Computed values

r2SCAN run on monoclinic BaH₄O₂Br₂ (No. 15), neutral hydrogen vacancy (site 1 of 2), 36-atom cell, from the pure elements finished: E_f = 2.71 eV